crystal & space group & case & functional & surface energy [J/m2] \\
\hline
Sr4As2O & I4/mmm & (103) surface & r2SCAN+rVV10 & 0.86 \\
Ti₂BC (101) & Cmcm, no. 63 & - & r²SCAN & 2.24 \\